Q: What does WC give for Cd2Hg2Se3S [C2] (remark: doubtful: it includes the strain energy of another functional's geometry)?
A: The CdHgSe2–CdHgS2 mixing energy (I-42d endmembers as reference) is 2.425 meV per atom.

Q: What does vdW-DF3-opt2 give for CdHgSeS [Cc]?
A: The CdHgSe2–CdHgS2 mixing energy (I-42d endmembers as reference) is 2.450 meV per atom.